Compound, Space group, Functional, Result
NaTl2NpBr6, P21/c, r²SCAN+U, Tl 6s orbital occupancy per atom 2.0; band center ε_6s − E_VBM of occupied Tl states -4.16 eV; Tl 6p orbital occupancy per atom 0.7; Np 6d orbital occupancy per atom 1.7; Np 5f orbital occupancy per atom 4.2; band center ε_5f − E_VBM of occupied Np states -0.31 eV
La2ON, R-3m, r2SCAN, N 2p orbital occupancy per atom 3.9; barycentre of the filled part of the N 2p band referenced to the Fermi energy -2.88 eV
orthorhombic La2RuSi3, Fmmm, r2SCAN, La 5d orbital occupancy per atom 2.1; barycentre of the filled part of the La 5d band referenced to the Fermi energy -2.29 eV; La 4f orbital occupancy per atom 0.2; barycentre of the filled part of the La 4f band referenced to the Fermi energy -1.37 eV; Ru 4d orbital occupancy per atom 7.5; barycentre of the filled part of the Ru 4d band referenced to the Fermi energy -1.77 eV
triclinic K2MnSi4O10, P-1, r²SCAN+U, K 3p orbital occupancy per atom 6.0; band center ε_3p − E_VBM of occupied K states -12.90 eV; Mn 3d orbital occupancy per atom 5.2; band center ε_3d − E_VBM of occupied Mn states -2.08 eV; Si 3p orbital occupancy per atom 0.9; band center ε_3p − E_VBM of occupied Si states -6.40 eV
hexagonal Rb5PdAs2, P6_3/mmc, r²SCAN+rVV10, As 4p orbital occupancy per atom 4.5; barycentre of the filled part of the As 4p band referenced to the Fermi energy -1.36 eV
tetragonal Sr2Pd4GeP3, P-4m2, r2SCAN, Pd 4d orbital occupancy per atom 9.3; barycentre of the filled part of the Pd 4d band referenced to the Fermi energy -3.61 eV; Ge 4s orbital occupancy per atom 1.6; barycentre of the filled part of the Ge 4s band referenced to the Fermi energy -8.39 eV; Ge 4p orbital occupancy per atom 2.8; barycentre of the filled part of the Ge 4p band referenced to the Fermi energy -3.34 eV
monoclinic Ba3Sb2S7, C2/c, r²SCAN+rVV10, Ba 5p orbital occupancy per atom 6.0; band center ε_5p − E_VBM of occupied Ba states -11.85 eV; Sb 5s orbital occupancy per atom 1.8; band center ε_5s − E_VBM of occupied Sb states -8.12 eV; Sb 5p orbital occupancy per atom 2.6; S 3p orbital occupancy per atom 4.9
cubic La3Pd3Te4, I-43d, r²SCAN+rVV10, Te 5s orbital occupancy per atom 1.7; barycentre of the filled part of the Te 5s band referenced to the Fermi energy -12.90 eV; Te 5p orbital occupancy per atom 4.3; barycentre of the filled part of the Te 5p band referenced to the Fermi energy -4.54 eV
tetragonal Sc2CoRh5B2, P4/mbm, r2SCAN, Sc 3d orbital occupancy per atom 1.7; barycentre of the filled part of the Sc 3d band referenced to the Fermi energy -2.91 eV; Co 3d orbital occupancy per atom 7.5; barycentre of the filled part of the Co 3d band referenced to the Fermi energy -3.07 eV; Rh 4d orbital occupancy per atom 8.3; barycentre of the filled part of the Rh 4d band referenced to the Fermi energy -3.16 eV
monoclinic Na2BiNpO6, P2_1/c, r2SCAN, Bi 6s orbital occupancy per atom 1.8; band center ε_6s − E_VBM of occupied Bi states -8.27 eV; Bi 6p orbital occupancy per atom 1.2; band center ε_6p − E_VBM of occupied Bi states -4.31 eV; Np 6d orbital occupancy per atom 1.8; band center ε_6d − E_VBM of occupied Np states -4.00 eV
orthorhombic KTm2Cu3Se5, Cmcm, r2SCAN, K 3p orbital occupancy per atom 6.0; band center ε_3p − E_VBM of occupied K states -14.31 eV; Tm 5d orbital occupancy per atom 2.0; Cu 3d orbital occupancy per atom 9.8; band center ε_3d − E_VBM of occupied Cu states -2.11 eV; Se 4p orbital occupancy per atom 4.8
Cs2PuO2Cl4, C2/m, r²SCAN+U, O 2p orbital occupancy per atom 4.1; band center ε_2p − E_VBM of occupied O states -3.31 eV; Cl 3p orbital occupancy per atom 5.5; band center ε_3p − E_VBM of occupied Cl states -0.98 eV